First-principles data

Au (Fm-3m, No. 225), substitutional Zr on the Au site at the 1/2⟨110⟩ 60° dislocation, Burgers vector 1/2⟨110⟩, line along ⟨110⟩, glide plane (111), one defect per 8.7 Å of line by r²SCAN on PBEsol geometries (remark: this method missed its lab check in other metals) => E_b to the dislocation, positive if attractive 0.00 eV
Ta (Im-3m, No. 229), Os_Ta at the 1/2⟨111⟩ screw dislocation, Burgers vector 1/2⟨111⟩, line along ⟨111⟩, one defect per 8.5 Å of line by r²SCAN on PBEsol geometries (remark: this method missed its lab check; only the best place tried, as it's hardly bound or is repelled) => E_b to the dislocation, positive if attractive -0.05 eV
AlAs (F-43m, No. 216), substitutional Cu on the Al site at the As-core 30° Shockley partial, Burgers vector 1/6⟨112⟩, line along ⟨110⟩, glide plane (111), core structure: glide set, with its core atoms paired along the line, one defect per 16.1 Å of line by dielectric-dependent r²SCAN hybrid on r²SCAN geometries (remark: the same calculation in r2SCAN missed its lab check in Si; includes the potential of a charged line, which depends on the cell) => defect–dislocation interaction energy at defect charge q = -1, with attraction counted as positive 0.93 eV
Si (Fd-3m), Au on Si's site at the 90° Shockley partial, Burgers vector 1/6⟨112⟩, line along ⟨110⟩, glide plane (111), core structure: glide set, with the single-period reconstruction, one defect per 15.4 Å of line by HSE06 on r²SCAN geometries (remark: the same calculation in r2SCAN missed its lab check) => binding energy to the dislocation (positive = attractive) at a Fermi level 0.1 eV above the VBM 1.62 eV, binding energy to the dislocation (positive = attractive) at a Fermi level 0.98 eV above the VBM 1.68 eV
Al (Fm-3m, No. 225), interstitial Al at the 60° dislocation with Burgers vector b = 1/2⟨110⟩, Burgers vector 1/2⟨110⟩, line along ⟨110⟩, glide plane (111), one defect per 8.5 Å of line by r²SCAN on PBEsol geometries (remark: this method missed its lab check; may not be converged with the cell's size) => E_b to the dislocation, positive if attractive 2.86 eV
GaAs (F-43m, No. 216), bismuth on the arsenic sublattice at the As-core 90° Shockley partial dislocation, Burgers vector 1/6⟨112⟩, line along ⟨110⟩, glide plane (111), core structure: glide set, with the double-period reconstruction, one defect per 16.0 Å of line by dielectric-dependent r²SCAN hybrid on r²SCAN geometries (remark: the same calculation in r2SCAN missed its lab check in Si) => defect–dislocation interaction energy at defect charge q = 0, with attraction counted as positive 0.53 eV
InP (F-43m, No. 216), Ni-on-In substitution at the P-core perfect 60° dislocation, Burgers vector 1/2⟨110⟩, line along ⟨110⟩, glide plane (111), core structure: glide set, with a 5/7 ring and a single period, one defect per 16.7 Å of line by r2SCAN (remark: this method missed its lab check in Si; includes the potential of a charged line, which depends on the cell) => E_b to the dislocation, attraction positive, E_F − E_VBM = 63% of E_g, q = +1 at the core and -1 in the bulk 0.80 eV, defect–dislocation interaction energy at defect charge q = -1, with attraction counted as positive 0.21 eV
SiC (F-43m, No. 216), interstitial hydrogen at the 30° Shockley partial with an carbon core, Burgers vector 1/6⟨112⟩, line along ⟨110⟩, glide plane (111), core structure: glide set, with its core atoms paired along the line, one defect per 12.3 Å of line by r2SCAN (remark: this method missed its lab check in Si; the core shifts or is rebuilt, so it depends on the defects' spacing) => defect–dislocation binding energy at midgap E_F, q = 0 at the core and q = +1 in the bulk, positive for attraction 2.36 eV, defect–dislocation interaction energy at defect charge q = -1, with attraction counted as positive 2.80 eV